Computed values

| Crystal | Symmetry | Functional | Calculated energy gap [eV] |
|---|---|---|---|
| Sr3Ta2O8 | C2/c | HSE | 5.62 |